Calculated properties

With mBEEF, we obtain for monoclinic Sc6Zn6SnPb2 (space group C2/m, No. 12) a density of states within about 0.4 eV of the Fermi level of 0.696 states/eV per atom. Calculations on trigonal V2Sn2S3Se5 (space group P3m1, No. 156) (spin-polarized, FM) with LDA yield a density of states within about 0.4 eV of the Fermi level of 0.519 states/eV per atom, a spin polarisation near the Fermi level of 59.31 % and a largest spin moment on one atom of 1.172 μB. With rMS-RPBEl, we obtain for hexagonal Mo3NbSe8 (space group P-6m2, No. 187) a density of states within about 0.4 eV of the Fermi level of 0.230 states/eV per atom. Calculations on orthorhombic dichromium boride (space group Fddd, No. 70) (biaxially strained by +3.6% in the (001) plane) with r²SCAN+rVV10 yield a density of states within about 0.4 eV of the Fermi level of 0.795 states/eV per atom. With OFR2, we obtain for orthorhombic TiNiSi ([100] axis strained uniaxially by +1%) a density of states within about 0.4 eV of the Fermi level of 0.520 states/eV per atom. Calculations on trigonal Al3SbAs2 (space group P-3m1, No. 164) (P3m1 ordering, 17% unlike pairs) with PBEsol yield a density of states within about 0.4 eV of the Fermi level of 0.330 states/eV per atom and an energy relative to the P-3m1 order with 33% unlike pairs of 8.026 meV/atom. Calculations on hexagonal Ta2Nb2MoP5 (space group P-6m2, No. 187) ([11-20] axis strained uniaxially by -0.75%) with r2SCAN yield a density of states within about 0.4 eV of the Fermi level of 0.286 states/eV per atom, an energy relative to the unstrained cell of 0.689 meV/atom and a uniaxial stress, positive in tension of -1.862 GPa. Calculations on orthorhombic AgCuHgGeSe4 (space group Ama2, No. 40) ([100] axis strained uniaxially by -1.2%) with r2SCAN yield a density of states within about 0.4 eV of the Fermi level of 0.375 states/eV per atom, an energy relative to the unstrained cell of 0.330 meV/atom and a uniaxial stress, positive in tension of -0.415 GPa. Calculations on PdAuAl2 (space group Fm-3m) with WC yield a density of states within about 0.4 eV of the Fermi level of 0.218 states/eV per atom. With PBEsol, we obtain for Ru5Pd2Si2Ge2 (space group P3m1) a density of states within about 0.4 eV of the Fermi level of 0.700 states/eV per atom. With r²SCAN+rVV10, we obtain for monoclinic Sc6SiTe4S (space group C2/m, No. 12) a density of states within about 0.4 eV of the Fermi level of 0.498 states/eV per atom. Calculations on monoclinic LaCe2Sn3Bi6 (space group C2/m, No. 12) ([010] axis strained uniaxially by +1%) with PBEsol yield a density of states within about 0.4 eV of the Fermi level of 1.668 states/eV per atom, an energy relative to the unstrained cell of 0.453 meV/atom and a uniaxial stress, positive in tension of 0.581 GPa.